{"compound": "α-cristobalite SiO2(101) with 4.9 × 10¹⁴ F atoms per cm²", "system": "ligand transfer F* + SiCl4 → Cl* + SiFCl3, which hands Cl to a top Si atom (originally bonded to 3 O and 1 F), 1.63 nm² surface cell", "method": "r²SCAN+rVV10", "length of the new Cl-Si bond in the product [Å]": 2.01}
{"compound": "β-Si3N4(0001) at a coverage of 6.0 F nm⁻² plus 6.0 NH nm⁻²", "system": "ligand transfer F* + SiCl4 → Cl* + SiFCl3, which hands Cl to a top Si atom (originally bonded to 3 N and 1 F), 1.50 nm² surface cell", "method": "r²SCAN+rVV10", "length of the new Cl-Si bond in the product [Å]": 2.07}
{"compound": "otherwise clean Si(001)-2×1", "system": "reaction PCl2* → PCl* + Cl* (decomposition of an adsorbed fragment; the group's Cl moves to a surface Si atom that is two bonds from its site, and its P atom bonds to a surface Si atom that is two bonds from its site) at the two atoms of one dimer (Si-PCl2 and Si-Cl), 2.36 nm² cell", "method": "r²SCAN+rVV10", "remark": "a bare dimer is flat rather than buckled in some state", "length of the new Cl-Si bond in the product [Å]": 2.08, "length of the new P-Si bond in the product [Å]": 2.43}